First-principles data

TiSi2C3 (No. 119); GGA-PBE; hole mass (harmonic mean over directions): 0.726 m_e
ringwoodite (Mg2SiO4), external pressure of 2.5 GPa; BLYP (remark: doubtful); hole mass (harmonic mean over directions): 3.236 m_e
Cd2ZnSeTe2 (I-4m2); GGA-PBEsol; hole mass (harmonic mean over directions): 0.141 m_e; shear modulus (Hill average): 17.21 GPa; Young's modulus (Hill average): 46.10 GPa; elastic constant C11: 75.29 GPa; elastic constant C12: 26.78 GPa
ordered Cs0.75Na0.25I (No. 221); DFT-LDA; hole mass (harmonic mean over directions): 0.886 m_e; shear modulus (Hill average): 5.43 GPa; Young's modulus (Hill average): 14.42 GPa; highest zone-centre vibration of the computed cell: 89.67 cm⁻¹; Poisson's ratio (Hill average): 0.327; longitudinal speed of sound in a polycrystal: 2.308 km/s